Task: estimate the rev-vdW-DF2 result for the reaction Al(CH3CH(CH2)CH3)3* + Ni(tmeda)Cl2* → Al(CH3CH(CH2)CH3)3Cl* + Ni(tmeda)Cl* on Al-terminated Ni2Al3(10-11) (tmeda: tetramethylethylenediamine) (remark: this method missed its lab check; the barrier may be far too high, as the path may not begin at the reactant's lowest pose; only an estimate, as no saddle converged).
Answer: activation barrier from the separately adsorbed reactants 0.47 eV

Q: What does DFT-HSE06 give for zirconium-site silver (Ag_Zr) in monoclinic zirconium(IV) oxide (charge -2, spin 1/2, about C1 symmetry, nucleus: O with 4 Zr at 2.12 to 2.28 Å, 4.49 Å from the atom with the most spin)?
A: The principal ¹⁷O hyperfine value (smallest in size) is -1.98 MHz, the principal ¹⁷O hyperfine value (middle in size) is -2.03 MHz, the principal ¹⁷O hyperfine value (largest in size) is -7.67 MHz and the core-polarization part of the isotropic ¹⁷O hyperfine coupling is 1.45 MHz.

Q: What does RPBE ΔSCF on r²SCAN+rVV10 geometries give for a C atom (bonded to 3 H and B; one of 3 alike) of intact adsorbed BMe3 on p(2×2)-O/Ir(111) (0.25 ML, fcc hollow) (adsorption density 0.98 nm⁻²) (remark: its lab check passed, but had no case like this)?
A: The core-level C 1s binding energy (from the Fermi level, calibrated to one measured line) is 282.04 eV.

Q: What does PBEsol ΔSCF on r²SCAN+rVV10 geometries give for a surface N atom (bonded to 3 Al, and to Si of the adsorbate; 0.1 Å above the adsorbate-free surface's top heavy atom) beside intact adsorbed SiH2I2 on bare AlN(10-10) (coverage 1.08 per nm²) (remark: its lab check passed, but had no case like this; at best metastable, as a reacted form is lower)?
A: The core-level N 1s binding energy (from the vacuum level of the adsorbate-free surface, calibrated to one measured line) is 402.31 eV and the core-level N 1s binding-energy shift (relative to the substrate's own line) is 0.96 eV.

Q: What does r²SCAN + T-matrix and Boltzmann transport give for V_Se in cubic zinc monoselenide (charge state +2, free-carrier scattering neglected, defect concentration 1 × 10²⁰ cm⁻³, T = 300 K, RTA) (remark: this method missed its lab check on dopants that give free carriers; the defect's scattering is probably a little low; a lower structure may have been missed; this charge state may not be the stable one)?
A: The phonon frequency (below which 50% of the heat is carried) is 1.1 THz and the phonon mean free path (below which 50% of the heat is carried) is 110 nm.

Q: What does DFT-HSE06 give for a C vacancy with added 3 H near the interface of SiO2 on the polar faces of 4H-SiC (in the 4H-SiC, 3.8 Å away from interface 1 with SiO2, Si face (0001)) (remark: one site in one model; this method missed its lab check)?
A: The isotropic Si-29 hyperfine coupling of the atom with the most spin (charge state 0) is -281.8 MHz.

Task: estimate the PBEsol on HSE06 geometries result for phosphorus-site carbon next to a missing phosphorus atom (C_P–V_P) in zinc-blende indium monophosphide [F-43m] (charge +1, spin 1/2, about Cs symmetry, nucleus: P with 4 In at 2.54 to 2.59 Å, 2.54 Å from the atom with the most spin, mean of 2 alike) (remark: this charge is never the stable one; the isotropic part lacks core polarization; in a test radical the isotropic part was over 25% off the all-electron value).
Answer: isotropic ³¹P hyperfine coupling a 17.8 MHz and axial ³¹P hyperfine coupling b (A∥ = a + 2b) 8.14 MHz

Q: What does DFT-r2SCAN give for silver diffusing by the vacancy mechanism in cubic ScAl [Pm-3m] (on the Al sublattice, in a pair with one Al vacancy)?
A: The Bader charge of Ag (in the lowest state) is -1.40 e, the magnetic moment of Ag (in the lowest state) is 0 μB, the relaxation volume (in the lowest state) is 0.8 Å³, the shortest Ag-Sc distance (in the lowest state) is 2.90 Å and the shortest Ag-Al distance (in the lowest state) is 3.32 Å.

Task: estimate the r²SCAN+rVV10 result for wurtzite GaN co-doped with Mg (12.5% of cation sites) and Sn (12.5% of cation sites) (relaxed lattice parameters and positions (zero stress), one Ga36Mg6Sn6N48 SQS, no configurational averaging) (remark: not checked against measurements).
Answer: electromechanical coupling kt² 3.2 %

Q: What does DFT-r2SCAN give for an O atom (neighbours Ga at 1.80 Å (which has 4 O), In at 2.10 Å (5 O), In at 2.16 Å (6 O)) in amorphous In-Ga-Zn-O (In:Ga:Zn = 3:2:1) (defect-free, melt-quenched sample 6) (remark: not checked against measurements; a learned potential made the glass)?
A: The initial-state O 1s binding-energy shift (relative to its element's mean in the defect-free film) is 0.04 eV.

Task: estimate the HSE06 on r²SCAN+rVV10 geometries result for monolayer HfSe2 on a polar monolayer of α-In2Se3-type In2Te3 (2×2 on √3×√3 cells, rotated by 30°, the polar layer strained to fit, the polar layer's dipole towards HfSe2, which lies on its fourfold side) (remark: not checked against measurements).
Answer: valence band maximum relative to the vacuum above (at 0.43 of the way from Γ to K in the supercell's folded zone) -5.001 eV, share of the valence band maximum on layer 1 from the bottom 100 %, share of the valence band maximum on layer 2 from the bottom 0.00 %, conduction band minimum relative to the vacuum above (at Γ in the supercell's folded zone) -4.827 eV, share of the conduction band minimum on layer 1 from the bottom 0.00 % and share of the conduction band minimum on layer 2 from the bottom 100 %

Task: estimate the PW6B95-D3(BJ)//ωB97X-D3(BJ) result for the pre-reactive complex of (CH3)2NNH2 and Co(acac)2 on the gas-phase protolysis path eliminating acacH to give Co(CH3N(CH3)NH)(acac) (quartet; Hacac: acetylacetone (enol), acac: acetylacetonate) (remark: not checked against measurements).
Answer: enthalpy at 298 K relative to the separated reactants -52.4 kJ/mol

Q: What does DD-PBE0 on HSE06 geometries give for titanium-site iridium (Ir_Ti) in tetragonal strontium titanium trioxide (charge +1, spin 1, about C1 symmetry, nucleus: Sr with 12 O at 2.64 to 2.87 Å, 3.4 Å from the atom with the most spin) (remark: some of the distortion may be the host's own)?
A: The net spin on the atom (in its Voronoi cell) is 0.002 electrons.

Q: What does r²SCAN+rVV10 give for O2 adsorbed on GaN(10-10), with one F on each top Ga and one H on each top N (coverage 1.01 per nm², intact) (remark: at best metastable, as a reacted form is lower in r2SCAN+rVV10)?
A: The net Bader charge on the adsorbate is 0.00 e, the vacuum level shift on adsorption is -0.15 eV and the magnitude of the adsorbate's Hirshfeld spin moment is 1.97 μB.

Task: estimate the DFT-r2SCAN result for the 20 O atoms (those within 4 Å of the defect) at an O vacancy with one H 3.2 Å away (charge -1; as H on metal; the missing O was bonded to 4 In; the metals nearest to the vacant site are In at 1.8 Å, In at 1.8 Å, In at 2.4 Å, In at 3.8 Å and In at 3.8 Å) in amorphous oxide of In and Ga in the atomic ratio 3:1 (remark: not checked against measurements; a learned potential made the glass; metals trap two of the electrons, and in HSE06 such forms are almost never as stable as charge +1; without the cell's charged background, about 0.2 eV higher per unit of positive charge).
Answer: mean initial-state O 1s binding-energy shift (relative to the same atoms without the defect) -0.28 eV

Task: estimate the r²SCAN+rVV10 result for an individual cobalt atom adsorbed on the (111) surface of silver under an equibiaxial compressive strain of 3% (remark: this method missed its lab check on metal adatoms).
Answer: adsorption energy from the free atom (negative if bound) -2.464 eV

Task: estimate the DFT-r2SCAN result for an O atom (bonded to 2 In and 2 Zn; 3.52 Å from the defect) at an O vacancy (charge +2; the missing O was bonded to 4 Zn; nearest metals Zn at 2.0 Å, Zn at 2.4 Å, Zn at 2.8 Å, Zn at 2.8 Å and Zn at 3.1 Å) in amorphous oxide of In and Zn in the atomic ratio 1:2 (remark: not checked against measurements; a learned potential made the glass; includes a lasting rearrangement of the glass; without the cell's charged background, about 0.2 eV higher per unit of positive charge; with the core hole its sign may differ).
Answer: initial-state O 1s binding-energy shift (relative to its element's mean in the defect-free film) 0.32 eV and initial-state O 1s binding-energy shift (relative to the same atom without the defect) 0.32 eV

Q: What does r²SCAN+rVV10 give for the reaction Cu* + Cl* + CH4(g) → Cu vacancy + Cu(CH3)(g) + HCl(g) at a top Cu atom (originally bonded to 3 Cl) on CuCl(110) (A = 1.60 nm² per surface cell) (remark: this method missed its lab check on which materials etch; the whole slab distorted, so it may not be the real surface)?
A: The overall reaction energy per atom removed is 4.43 eV.

Task: estimate the r²SCAN+rVV10 result for the reaction Ge-Se + H2O → Ge-OH + H-Se of one molecule with one Ge-Se bond in amorphous phase of GeSe2 (initial state with the molecule next to one 2.41 Å bond chosen for a low-lying TS, where the attacked Ge has 4 Se neighbors and the leaving Se has 2 Ge, at 108° to that bond) (remark: a learned potential made the glass).
Answer: Bader charge of the attacked Ge 0.98 e, Bader charge of the leaving Se -0.56 e, Bader charge of the molecule's O -1.25 e and Bader charge of the transferred H 0.61 e

Q: What does r²SCAN ΔSCF on r²SCAN+rVV10 geometries give for a surface Zn atom (bonded to 3 O, and to N of the adsorbate; 1.1 Å below the adsorbate-free surface's top heavy atom; one of 2 alike) beside intact adsorbed Hf(NMe2)4 on hydroxylated wurtzite ZnO(0001), with 5.6 bridging OH per nm² (coverage 0.92 per nm²) (remark: its lab check passed, but had no case like this; the slab has an unscreened polarization field; a bond of the surface opens)?
A: The final-state (screening) part of the Zn 2p3/2 shift (relative to the substrate's own line) is -0.03 eV.

Q: What does r²SCAN ΔSCF give for an In atom (with a share of the trapped electrons; neighbours O at 2.07, 2.12 and 2.13 Å; nearest metal In at 2.86 Å; 1.89 Å from the defect) at an O vacancy (charge 0; the missing O was bonded to 2 In and 2 Zn; nearest metals In at 1.9 Å, In at 1.9 Å, Zn at 2.2 Å, Zn at 2.3 Å and Ga at 3.4 Å) in InGaZnO4 quenched into the amorphous state at 3 K ps⁻¹ (remark: not checked against measurements; a learned potential made the glass)?
A: The core-level In 3d binding-energy shift (relative to its element's mean in the defect-free film) is -0.05 eV.

Q: What does DFT-r2SCAN give for hafnium-site lanthanum next to hydrogen at an interstitial site (La_Hf–H_i) in monoclinic hafnium(IV) oxide (charge state -2)?
A: The Bader charge of O (one atom 4.0 Å from the defect's centre) is -1.27 e.

Task: estimate the TASK on r²SCAN geometries result for substitutionally Ta-doped MgZnO2 (Pmc21, 6.25% of Zn sites, 1.3×10²¹ cm⁻³) (ordered-alloy crystal, periodically repeated neutral dopant, fixed undoped r2SCAN cell, mirror-only (m) site, no spin–orbit coupling) (remark: the same calculation in HSE06 missed its lab check; another form is close in energy, and other methods may prefer it; dopant states pin the Fermi level, so the carrier count is an estimate).
Answer: rise of the absorption edge (undoped host with as many electrons in rigid bands) 0.608 eV, optical effective mass (undoped host with as many electrons in rigid bands) 0.445 m_e and unscreened plasma energy (undoped host with as many electrons in rigid bands) 1.28 eV

Q: What does PBEsol (partly with r²SCAN force constants) + T-matrix and Boltzmann transport give for tin-site lanthanum (La_Sn) in rutile tin(IV) oxide (charge state -1, free-carrier scattering neglected, defect concentration 1 × 10²⁰ cm⁻³, directionally averaged) (remark: the same calculation in r2SCAN missed its lab check on dopants that give free carriers; the defect's scattering is probably a little low)?
A: The lattice thermal conductivity at 300 K (free paths limited by boundaries to 20 nm) is 8.71 W/(m K), the lattice thermal conductivity at 300 K (free paths limited by boundaries to 100 nm) is 14.5 W/(m K) and the lattice thermal conductivity at 300 K (free paths limited by boundaries to 1000 nm) is 20.7 W/(m K).

Task: estimate the r²SCAN+rVV10 result for the reaction O-Al(iBu)2* + H → O-Al(iBu)* + isobutane (ligand's removal by a hydrogen atom; following O-H* + Al(iBu)3 → O-Al(iBu)2* + isobutane; the grafted Al is bonded to one O and one OH of the surface) on OH-terminated α-cristobalite SiO2(101) with 4.9 OH nm⁻² as single silanols (lateral cell size 1.63 nm²).
Answer: H-C distance at the transition state (a bond that the reaction forms) 1.44 Å, Al-C distance at the transition state (a bond that the reaction breaks) 2.20 Å and lower bound on the transition state's imaginary frequency 796 cm-1

Task: estimate the DFT-r2SCAN result for tetragonal pentamolybdenum trisilicide [I4/mcm] (W5Si3 structure, under uniaxial tensile stress along [100]).
Answer: Young's modulus (at small strain) 364 GPa

Q: What does HSE06 on r²SCAN geometries give for a Zn atom (bonded to 5 O; to 4 O without the defect; 3.44 Å from the defect) at interstitial H (charge -1; as H on metal; nearest metals Zn at 1.7 Å, In at 1.9 Å, Zn at 2.6 Å, In at 3.2 Å and In at 3.3 Å) in amorphous In-Ga-Zn-O (In:Ga:Zn = 5:1:3) (remark: such values missed their lab check; a learned potential made the glass; usually not the lowest form at this charge; includes a lasting rearrangement of the glass)?
A: The quadrupole coupling C_Q of ⁶⁷Zn is -19.1 MHz.

Task: estimate the DFT-HSE06 result for zinc-site sodium next to a missing zinc atom (Na_Zn–V_Zn) in sphalerite (zinc monosulfide) (ground-state structure at each charge state q) (remark: the pair may not be bound; not checked against measurements).
Answer: change in formation energy at a hydrostatic volume change of -1.5% (charge -3, Fermi level at the valence band top) 32 meV, change in formation energy at a hydrostatic volume change of +1.5% (charge -3, Fermi level at the valence band top) -54 meV, change in formation energy at -2% biaxial strain in the (001) plane in the most favourable orientation (charge -3, Fermi level at the valence band top) -187 meV, change in formation energy at +2% biaxial strain in the (001) plane in the most favourable orientation (charge -3, Fermi level at the valence band top) -382 meV, change in formation energy at -1% strain under uniaxial stress along [110] in the most favourable orientation (charge -3, Fermi level at the valence band top) -130 meV and change in formation energy at +1% strain under uniaxial stress along [110] in the most favourable orientation (charge -3, Fermi level at the valence band top) -102 meV

Q: What does G0W0@ωB97X-D3(BJ)//ωB97X-D3(BJ) give for gaseous Ni(EtCp)H (name: (ethylcyclopentadienyl)hydridonickel) (remark: not checked against measurements)?
A: The binding energy of occupied level 31 (counted from the highest, with levels of like energy grouped) is 18.3 eV, the binding energy of occupied level 32 (counted from the highest, with levels of like energy grouped) is 20.5 eV, the binding energy of occupied level 33 (counted from the highest, with levels of like energy grouped) is 22.6 eV, the binding energy of occupied level 34 (counted from the highest, with levels of like energy grouped) is 24.8 eV and the binding energy of occupied level 35 (counted from the highest, with levels of like energy grouped) is 27.4 eV.

Task: estimate the r²SCAN+rVV10 result for SiMe4 adsorbed on fluorinated rutile TiO2(110), with 5.2 terminal F and 5.2 bridging F per nm² (undissociated, 0.87 molecules/nm²) (remark: the surface is metastable, as it has a lower form).
Answer: deformation energy of the surface 0.00 eV, deformation energy of the adsorbate 0.00 eV, interaction energy of the deformed adsorbate and surface -0.36 eV and nonlocal dispersion term of the adsorption energy -0.28 eV

Task: estimate the ωB97X-D3(BJ) result for the transition state of the gas-phase ligand exchange Ni(acac)2 + SiH3N(CH3)2 → Ni(N(CH3)2)(acac) + SiH3OC(CH3)(CHC(CH3)(O)) (triplet path, step 1 of 2; acac: acetylacetonate).
Answer: magnitude of the imaginary frequency 44 cm-1, total Hirshfeld charge on the first reactant's atoms 0.16 e and net spin population on the first reactant's atoms 1.95

Q: What does PBE0-D3(BJ) on r²SCAN+rVV10 geometries give for the reaction Zr-O + NH3 → Zr-NH2 + H-O of one molecule with one Zr-O bond in amorphous phase of ZrSiO4 (single reaction site chosen for low ETS and low E_product, 1.93 Å bond, first shell of attacked Zr: 7 O, of leaving O: 2 Zr, θ(Zr–O–Zr) = 116°) (remark: not checked against measurements; a learned potential made the glass; other bonds change too; the search is unsure in glasses with a metal)?
A: The energy of the molecule beside the bond before it reacts (relative to the free gas and the empty glass) is -0.87 eV.